Calculated properties

At the DFT-r2SCAN level, MnCo2B4 (Immm) (spins up-up-down-down) (remark: doubtful) shows an energy difference ΔE with respect to the FM-initialised solution of 6.608 meV per Mn atom.